First-principles data

1. MgTiRhTl (F-43m): WC direction-averaged hole mass mh (harmonic mean) 0.866 mₑ
2. CaTlAlS4 (Cmcm), with the lattice vectors of CaInAlS4: r2SCAN nearest-neighbor distance averaged over all atoms 2.356 Å, Tl-site bond length averaged over the 4 nearest neighbours 2.547 Å
3. HfZr2N (C2), uniaxial ε_[100] = +1%, ε⊥ = 0: MACE-MPA-0 (machine-learned potential) minimum optical phonon frequency ω_min at the Γ point (imaginary modes negative) 77.62 1/cm
4. TiRuFeGe (F-43m), +1.5% uniaxial deformation along [001]: HSE06 (remark: without LO-TO splitting) highest Γ-point phonon frequency 287 1/cm
5. In4S4TeSe (Imm2), sheared by +4.5% between the [010] and [001] axes: r2SCAN nearest-neighbor distance averaged over all atoms 2.511 Å, shortest Se–neighbor distance in the first coordination shell 2.535 Å, distance from Se to its farthest first-shell neighbor 2.535 Å
6. CaCuB (P-6m2): r²SCAN+rVV10 D(E) averaged from about 0.2 eV below to about 0.2 eV above EF 0.685 states/eV per atom
7. Ga7AlAs7Bi (R3m): r2SCAN calculated energy gap 0.00 eV
8. HfTi2Pt4As4 (I-42m): PBEsol calculated energy gap 0.59 eV